{"formula": "pristine Ru(0001)", "case": "reaction Ru(EtCp)2 → C14H17Ru* + H* (by C-H scission; Ru(EtCp)2 = bis(ethylcyclopentadienyl)ruthenium) at a full inhibitor layer of bis(dimethylamino)dimethylsilane (bound by SiMe2(NMe2)2 → SiC6H17N2* + ½ H2; 1.9 per nm²), 1.57 nm² supercell", "xc": "r²SCAN+rVV10", "remark": "an unconfirmed saddle; the inhibitors move aside, over an unknown barrier", "Bader charge on the reacting C atom in the transition state [e]": -0.15, "Bader charge on the reacting H atom in the transition state [e]": -0.04}